Simulation summary

Ti₂V₁₁ in R3̄m, #166 | DFT-r2SCAN | titanium 3d density of states at the Fermi energy per eV per titanium atom 1.06 | vanadium 3d density of states at the Fermi energy per eV per vanadium atom 0.87
PrPd₃S₄ in Pm3̄n, #223 | DFT-r2SCAN | praseodymium 5d density of states at the Fermi energy per eV per praseodymium atom 0.020 | palladium 4d density of states at the Fermi energy per eV per palladium atom 0.54 | sulfur 3p density of states at the Fermi energy per eV per sulfur atom 0.32
La₂TiRh₄Si₃ in P4̄m2, #115 | DFT-r2SCAN | lanthanum 5d density of states at the Fermi energy per eV per lanthanum atom 0.59 | lanthanum 4f density of states at the Fermi energy per eV per lanthanum atom 0.081 | titanium 3d density of states at the Fermi energy per eV per titanium atom 1.10 | rhodium 4d density of states at the Fermi energy per eV per rhodium atom 0.31 | silicon 3p density of states at the Fermi energy per eV per silicon atom 0.33
HfRh₂Sn₂ in Pmmn, #59 | DFT-r2SCAN | hafnium 5d density of states at the Fermi energy per eV per hafnium atom 0.37 | rhodium 4d density of states at the Fermi energy per eV per rhodium atom 0.50 | tin 5s density of states at the Fermi energy per eV per tin atom 0.037 | tin 5p density of states at the Fermi energy per eV per tin atom 0.24
Ta₃NiRu₂ in Cmmm, #65 | DFT-r2SCAN | tantalum 5d density of states at the Fermi energy per eV per tantalum atom 0.58 | nickel 3d density of states at the Fermi energy per eV per nickel atom 0.53 | ruthenium 4d density of states at the Fermi energy per eV per ruthenium atom 0.34
Ba₂La₄Sb₃N₂ in I4/mmm, #139 | r2SCAN+rVV10 | barium 5d density of states at the Fermi energy per eV per barium atom 0.087 | lanthanum 5d density of states at the Fermi energy per eV per lanthanum atom 0.57 | lanthanum 4f density of states at the Fermi energy per eV per lanthanum atom 0.044 | antimony 5s density of states at the Fermi energy per eV per antimony atom 0.002 | antimony 5p density of states at the Fermi energy per eV per antimony atom 0.075 | nitrogen 2p density of states at the Fermi energy per eV per nitrogen atom 0.031
K3NaRh2O6 in C2/m | DFT-r2SCAN | rhodium 4d density of states at the Fermi energy per eV per rhodium atom 0.18 | oxygen 2p density of states at the Fermi energy per eV per oxygen atom 0.047
CaMgZn₂Ga₂ in P3̄m1, #164 | DFT-r2SCAN | calcium 3d density of states at the Fermi energy per eV per calcium atom 0.41 | zinc 3d density of states at the Fermi energy per eV per zinc atom 0.011 | gallium 4s density of states at the Fermi energy per eV per gallium atom 0.020 | gallium 4p density of states at the Fermi energy per eV per gallium atom 0.47
DyZnIn in P63/mmc | DFT-r2SCAN | dysprosium 5d density of states at the Fermi energy per eV per dysprosium atom 1.19 | zinc 3d density of states at the Fermi energy per eV per zinc atom 0.019 | indium 5s density of states at the Fermi energy per eV per indium atom 0.008 | indium 5p density of states at the Fermi energy per eV per indium atom 0.36
LiIrGe in P4/nmm, #129 | DFT-r2SCAN | iridium 5d density of states at the Fermi energy per eV per iridium atom 0.31 | germanium 4s density of states at the Fermi energy per eV per germanium atom 0.028 | germanium 4p density of states at the Fermi energy per eV per germanium atom 0.25
MoFePt₆ in P4/mmm, #123 | DFT-r2SCAN | molybdenum 4d density of states at the Fermi energy per eV per molybdenum atom 1.74 | iron 3d density of states at the Fermi energy per eV per iron atom 1.01 | platinum 5d density of states at the Fermi energy per eV per platinum atom 0.54
Pd₅Pt₂Cu in I4/mmm, #139 | DFT-r2SCAN | palladium 4d density of states at the Fermi energy per eV per palladium atom 1.60 | platinum 5d density of states at the Fermi energy per eV per platinum atom 1.69 | copper 3d density of states at the Fermi energy per eV per copper atom 0.41
ScZnSn₂ in P4/mmm, #123 | DFT-r2SCAN | scandium 3d density of states at the Fermi energy per eV per scandium atom 0.65 | zinc 3d density of states at the Fermi energy per eV per zinc atom 0.006 | tin 5s density of states at the Fermi energy per eV per tin atom 0.076 | tin 5p density of states at the Fermi energy per eV per tin atom 0.31
Pt7Zn in Fm-3m | DFT-r2SCAN | platinum 5d density of states at the Fermi energy per eV per platinum atom 1.22 | zinc 3d density of states at the Fermi energy per eV per zinc atom 0.006
Fe₃Ni₆Ge in P2₁/m, #11 | DFT-r2SCAN | iron 3d density of states at the Fermi energy per eV per iron atom 0.61 | nickel 3d density of states at the Fermi energy per eV per nickel atom 0.56 | germanium 4s density of states at the Fermi energy per eV per germanium atom 0.055 | germanium 4p density of states at the Fermi energy per eV per germanium atom 0.25
Y₆NiRu in Pmc2₁, #26 | DFT-r2SCAN | yttrium 4d density of states at the Fermi energy per eV per yttrium atom 1.13 | nickel 3d density of states at the Fermi energy per eV per nickel atom 0.38 | ruthenium 4d density of states at the Fermi energy per eV per ruthenium atom 0.42